Formula & Space group & System & Theory & Remark & Result \\
\hline
Pt4Pd4Bi & I4/mmm & - & rev-vdW-DF2 & doubtful: it includes the strain energy of another functional's geometry & ΔHf 0.0 eV per atom \\
ZrNi8Zn3 & P3m1 & neutral Ni vacancy (site 1 of 4), 36-atom cell & DFT (PBEsol) & - & N(E) within ~0.4 eV of EF 0.993 states/eV per atom \\
AcTlSe2 & R-3m & - & hybrid DFT (HSE06) & - & computed min. direct gap 2.500 eV \\
La2Ag2Al3 & C2/m & Ni substituting for Al (5-fold site), 1 in 12 & hybrid DFT (HSE06) & - & N(E) within ~0.4 eV of EF 0.509 states/eV per atom \\
CdS & R3m & - & hybrid DFT (HSE06) & - & cell parameter a 4.166 Å; unit cell dimension c 40.72 Å \\
Nb3Te4 & P63/m & V substituting for Nb, 1 in 12 & BEEF-vdW & doubtful: it includes the strain energy of another functional's geometry & substitutional energy 0.5 eV \\
MgAg4Al2 & R-3m & - & PET-OMat-S (machine-learned potential) & - & ΔHf -0.1 eV per atom \\
IrNiSi & F-43m & (110) surface, 15.4 Å film & DFT (r2SCAN) & - & N(E) within ~0.2 eV of EF 0.506 states/eV per atom \\
Ba2GaSi3 & Fmmm & - & DFT-LDA & - & N(E) within ~0.4 eV of EF 0.496 states/eV per atom \\
Cd2OSe(110) slab & Cmc21 & film thickness 3.6 Å & hybrid DFT (HSE06) & - & E_vac − E_CBM 3.6 eV \\
chalcopyrite In0.5Ga0.5Sb(110) slab & - & film thickness 13.4 Å & MS-PBEl & doubtful: it includes the strain energy of another functional's geometry & surface energy 0.4 J m⁻² \\
CdGaSbSe & R3m & substitutional tellurium impurity at the antimony site (Te_Sb), 1/13 substitution & hybrid DFT (HSE06) & - & computed widest gap in the density of states around EF 0.822 eV; computed occupied-unoccupied gap 0.000 eV \\
Hf3Nb3TiC7 & Cm & neutral hafnium vacancy (V_Hf) (site 1 of 3), periodic cell with 42 atoms & r²SCAN+SOC & - & N(E) within ~0.4 eV of EF 0.269 states/eV per atom \\
Mg4La2IrRh(010) slab & Amm2 & film thickness 10.4 Å & DFT (r2SCAN) & - & surface energy 1.0 J m⁻² \\
TiAu4 & I4/m & (101) surface, 10.1 Å film & hybrid DFT (HSE06) & - & N(E) within ~0.2 eV of EF 0.413 states/eV per atom \\
Ta2VRu5(100) slab & Pbam & film thickness 13.3 Å & DFT (r2SCAN) & - & N(E) within ~0.2 eV of EF 0.610 states/eV per atom \\